PBE run on Hf₄ReCu₃ (Im3̄m) finished: crystal density = 13.16 g/cc, ΔE vs. competing phases = 25 meV/atom, energy of cohesion = 5.70 eV atom⁻¹, density of states at the Fermi level = 0.70 per eV per atom
r²SCAN run on Cr₃IrO₈ (Cmmm) finished: crystal density = 6.74 g/cc, ΔE vs. competing phases = -2 meV/atom, energy of cohesion = 5.24 eV atom⁻¹, density of states at the Fermi level = 0.20 per eV per atom
r2SCAN+rVV10 run on Sr₂ZrCl₈ (C2/c) finished: crystal density = 3.05 g/cc, energy of cohesion = 4.39 eV atom⁻¹
r²SCAN run on La₂MgHfO₆ (P2₁/c) finished: crystal density = 7.28 g/cc, ΔE vs. competing phases = -3 meV/atom, energy of cohesion = 6.93 eV atom⁻¹
r2SCAN+rVV10 run on KLaMnWO₆ (P2₁/m) finished: crystal density = 6.67 g/cc, ΔE vs. competing phases = -24 meV/atom, energy of cohesion = 6.17 eV atom⁻¹
r2SCAN+U run on Cs₂MnCl₆ (Fm3̄m) finished: crystal density = 3.24 g/cc, ΔE vs. competing phases = -44 meV/atom
r2SCAN+rVV10 run on CsAuCl3 (I-42m), no spin finished: crystal density = 3.99 g/cc, energy of cohesion = 2.95 eV atom⁻¹
r2SCAN+U run on Li₂FeCrO₄ (P2/m) finished: crystal density = 4.32 g/cc